With SevenNet-0 (machine-learned potential), we obtain for the point defect V<sub>Sn</sub><sup>0</sup> in SnSi<sub>2</sub> (space group I4/mmm) (27-atom cell, Sn-rich) a ΔE<sub>f</sub> of 0.56 eV. With PET-OMat-S (machine-learned potential), we obtain for the point defect Cu<sub>i</sub><sup>0</sup> in Ga<sub>3</sub>AsSb<sub>2</sub> (space group P3m1) (24-atom cell, from the pure elements) a ΔE<sub>f</sub> of 1.17 eV. Calculations on the point defect V<sub>Sb</sub><sup>0</sup> in rock salt yttrium antimonide (space group Fm-3m) (32-atom cell, Y-rich) with LAK (remark: doubtful: it includes the strain energy of another functional's geometry) yield a ΔE<sub>f</sub> of 0.47 eV. Calculations on the point defect Ca<sub>i</sub><sup>0</sup> in calcium cyanamide (CaCN<sub>2</sub>) (space group R-3m) (32-atom cell, from the pure elements) with PET-OMat-S (machine-learned potential) yield a ΔE<sub>f</sub> of 2.02 eV.